Simulation summary

transition-state theory on r2SCAN+rVV10 run on pristine TiN(100), reaction C5H7N2* + H2 → IMe + H* at a full inhibitor layer of 1,3-dimethylimidazol-2-ylidene (bound by IMe → C5H7N2* + ½ H2; 3.4 per nm²), 10 Pa gas pressure, 1.78 nm² cell (remark: this method missed its lab check on layers' densities and losses; a higher saddle may lie on the way) finished: log10 of the net rate per site in s⁻¹ at 150 °C, for this reaction in the absence of competing ones = -14.3, log10 of the net rate per site in s⁻¹ at 250 °C, for this reaction in the absence of competing ones = -9.8, log10 of the net rate per site in s⁻¹ at 350 °C, for this reaction in the absence of competing ones = -6.8, log10 of the net rate per site in s⁻¹ at 450 °C, for this reaction in the absence of competing ones = -4.7
transition-state theory on r2SCAN+rVV10 run on bare Ru(0001) slab, reaction [C8H17S]* + Ru(tmm)(CO)3 → [C8H17S]Ru(tmm)(CO)2* + CO (Ru(tmm)(CO)3 = tricarbonyl(trimethylenemethane)ruthenium) at a full inhibitor layer of 1-octanethiol (bound by OctSH → C8H17S* + ½ H2; 5.7 per nm²), less one molecule per cell,, 10 Pa gas pressure, 1.57 nm² cell (remark: not checked against measurements; from a constrained structure, not a true saddle; the reference layer relaxed to a lower form; the top may be a constrained point on the way into the layer; with estimated vibrations) finished: log10 of the net rate per site in s⁻¹ at 150 °C, for this reaction in the absence of competing ones = -13.5, log10 of the net rate per site in s⁻¹ at 250 °C, for this reaction in the absence of competing ones = -11.3, log10 of the net rate per site in s⁻¹ at 350 °C, for this reaction in the absence of competing ones = -9.7
r2SCAN+rVV10 run on bare W(110) slab, reaction C6H9* + H2 → BuCCH + H* at a full inhibitor layer of 1-hexyne (bound by BuCCH → C6H9* + ½ H2; 5.4 per nm²), simulation cell cross-section 1.48 nm² (remark: this method missed its lab check on layers' densities and losses) finished: reaction energy from the separated reactants to the adsorbed products = -1.44 eV, net reaction energy with reactants and products at infinite separation = 2.81 eV, ΔE_rxn (separated reactants → separated products, surface annealed) = 2.60 eV, desorption energy E_des of the gas-phase product = 4.25 eV
transition-state theory on r2SCAN+rVV10 run on hydroxylated monoclinic HfO2(-111), with 2.3 terminal OH and 2.3 bridging OH per nm², HfCl4 adsorbed on a full inhibitor layer of aniline (bound by aniline + OH* → C6H6N* + H2O; 4.6 per nm²), 1.31 nm² cell, gas at 10 Pa (remark: not checked against measurements; with estimated vibrations) finished: log10 θ_eq of the intact molecule at 250 °C, neglecting reactions = -9.8
rev-vdW-DF2//r2SCAN+rVV10 run on bare Cu(111) slab, reaction HfCp2Me2 → HfC11H13* + CH3* (HfCp2Me2 = bis(cyclopentadienyl)dimethylhafnium) at a full inhibitor layer of acetylacetone (enol) (bound by Hacac → C5H7O2* + ½ H2; 2.7 per nm²), less one molecule per cell,, simulation cell cross-section 1.48 nm² (remark: not checked against measurements; a lower path may exist; from a constrained structure, not a true saddle; the inhibitors move aside, over an unknown barrier) finished: TS energy relative to separated reactants = 0.26 eV, reaction barrier from the adsorbed state = 1.08 eV, ΔE_TS = E_TS(with inhibitor) − E_TS(without inhibitor), best site on each surface = 0.20 eV
rev-vdW-DF2//r2SCAN+rVV10 run on bare cubic TaN(100), distorted, reaction HfCl4 → HfCl3* + Cl* at a full inhibitor layer of 3-hexyne (bound by hexyne → C6H9* + ½ H2; 3.2 per nm²), 1.54 nm² cell (remark: not checked against measurements; its electronic state is in doubt; the ideal slab's distortion is peculiar to this cell; the inhibitors move aside, over an unknown barrier) finished: reaction energy from the separated reactants to the adsorbed products = 0.74 eV
transition-state theory on r2SCAN+rVV10 run on amorphous SiO₂ with 4.1 OH/nm², bis(cyclopentadienyl)nickel adsorbed on a full inhibitor layer of (dimethylamino)trimethylsilane (bound by SiMe3(NMe2) + H* → SiC3H9* + C2H7N; 2.8 per nm²), 10 Pa gas pressure, 1.45 nm² cell (remark: not checked against measurements; one patch of a glass that a learned potential made; the slab has a lower form; with estimated vibrations) finished: log10 θ_eq of the intact molecule at 250 °C, neglecting reactions = -7.8
transition-state theory on r2SCAN+rVV10 run on amorphous MoO3 with 4.1 OH per nm² (a model of molybdenum's native oxide), carrying the product of O-H* + Ru(C6H6)(chd) → O-Ru(C6H6)(chd·H)*, reaction Ru(C6H6)(chd·H)* + H2 → RuH(C6H6)* + chd·H2, 10 Pa gas pressure, 1.46 nm² cell (remark: not checked against measurements; a lower path may exist; one patch of a glass that a learned potential made; the precursor's own reaction is doubtful; with estimated vibrations) finished: log₁₀ of the Arrhenius prefactor for the surface reaction starting from the adsorbed state, in s⁻¹, at 250 °C = 11.4, log10 of the rate constant from the adsorbed state in s⁻¹ at 250 °C = -3.7
transition-state theory on HSE06-D3(BJ)//r2SCAN+rVV10 run on a-Si₃N₄ slab terminated by NH₂ (4.3 nm⁻²) and NH (4.3 nm⁻²), reaction N-H* + Ni(dmap)2 → N-Ni(dmap)* + Hdmap (Ni(dmap)2 = bis(1-dimethylamino-2-propoxo)nickel), 10 Pa gas pressure, 2.33 nm² cell (remark: r2SCAN+rVV10 missed its lab check on sticking probabilities; a lower, reacted state exists; a structure isn't fully relaxed; its edge-sharing tetrahedra may be unusually reactive; its electronic state is in doubt; one patch of a glass that a learned potential made; the slab has a lower form) finished: Arrhenius activation energy of the reaction from the adsorbed state at 250 °C = 1.01 eV, log10 of the rate constant from the adsorbed state in s⁻¹ at 250 °C = 3.9, log10 of the reaction probability at 250 °C = -3.7
transition-state theory on optB88-vdW//r2SCAN+rVV10 run on a-Al₂O₃ (7.2 OH/nm²) bearing O-Co(C₅H₅)* formed by O-H* + Cp2Co → O-Co(C₅H₅)* + CpH, reaction Co(C5H5)* + H2 → CoH(C5H5)* + H* (with that H on an atom that held the fragment), 10 Pa gas pressure, 1.11 nm² cell (remark: not checked against measurements; includes a rearrangement of the surface; one patch of a glass that a learned potential made; the precursor's own reaction is doubtful; the reference surface isn't in its lowest form; the slab has a lower form; with estimated vibrations) finished: log10 of the rate constant from the adsorbed state in s⁻¹ at 250 °C = 8.8
rev-vdW-DF2//r2SCAN+rVV10 run on Si₀.₅Ge₀.₅(100) with Si-OH and Ge-H on every dimer, zigzagging between the two sides of the row, reaction O-H* + MoO2Cl2 → O-MoOCl2(OH)*, simulation cell cross-section 1.22 nm² (remark: not checked against measurements; one random arrangement of the alloy) finished: reaction energy from the separated reactants to the adsorbed products = -0.84 eV
transition-state theory on HSE06-D3(BJ)//r2SCAN+rVV10 run on amorphous WO3 with 4.1 OH per nm² (a model of tungsten's native oxide), reaction O-[C6H11]* + MoCl5 → O-MoCl4* + [C6H11]Cl at a full inhibitor layer of 3-hexyne (bound by hexyne + H* → C6H11*; 2.7 per nm²), less one molecule per cell,, 1.46 nm² cell, gas at 10 Pa (remark: not checked against measurements; a higher saddle may lie on the way; from a constrained structure, not a true saddle; its electronic state is in doubt; may be too low, as electrons probably enter the slab's coarsely sampled conduction band; one patch of a glass that a learned potential made; other bonds change too; with estimated vibrations) finished: log10 of the net rate per site in s⁻¹ at 250 °C, for this reaction in the absence of competing ones = -26.3, log10 of the net rate per site in s⁻¹ at 400 °C, for this reaction in the absence of competing ones = -20.7, log10 of the net rate per site in s⁻¹ at 550 °C, for this reaction in the absence of competing ones = -17.1
optB88-vdW//r2SCAN+rVV10 run on OH-terminated wz-CoO(0001), 5.7 bridge-bonded OH per nm², a model for cobalt's native oxide, reaction C2H5O* + H2O → EtOH + OH* at a full inhibitor layer of ethanol (bound by EtOH + OH* → C2H5O* + H2O; 5.7 per nm²), simulation cell cross-section 1.40 nm² (remark: r2SCAN+rVV10 missed its lab check on layers' densities and losses; includes a rearrangement of the surface; the reference surface relaxed to a lower form; this method nearly closes the oxide's gap) finished: reaction barrier from the adsorbed state = 0.60 eV